With r²SCAN, harmonic, we obtain for B4 MgSe a highest phonon by r2SCAN of 343 cm⁻¹, a lowest phonon among the waves that double the cell (negative if imaginary) by r2SCAN of 46 cm⁻¹ and a ratio of the lowest phonon gap's upper edge to its lower by r2SCAN (1 if there is no gap) of 1.533.